Simulation summary

crystal; symmetry; theory; result
tetragonal SrCaCo2O4; I4/mmm, tetragonal; PBE; formation energy -1.81 eV/atom
Zn3SnTe4; P4/mmm; PET-OMAD-S (machine-learned potential); volume 24.8 Å³/atom